First-principles data

2H-molybdenum ditelluride, Zn$_\text{Mo}$ defect
functional: DD-RSH-CAM
remark: this charge state isn't settled
d$_{NN}$(Zn–Te) at q = -2: 2.67 Å
off-centre displacement of the Zn atom at charge -2: 0.96 Å
d$_{NN}$(Zn–Te) at q = -3: 2.75 Å
off-centre displacement of the Zn atom at charge -3: 0.12 Å